Simulation summary

Ir3Se2Te4 (C2/m), (110) surface, 11.6 Å film | PET-OMat-S (machine-learned potential) | surface energy: 1.0 J/m²